According to PBEsol, Cs2PtF6 in Fm-3m has a calculated direct band gap of 2.710 eV.
According to HISS, the (010) surface of In5N2P3 in Cm (3.9 Å film) has a calculated direct band gap of 2.855 eV.
According to HSE06, a (10-11)-oriented surface of ThNa₂As₂ in P-3m1 (10.3 Å thin film) has a calculated direct band gap of 0.539 eV.
At the HSE06 level, the (11-20) surface of In4AlN2As3 in R3m (5.9 Å film) shows a calculated direct band gap of 1.318 eV.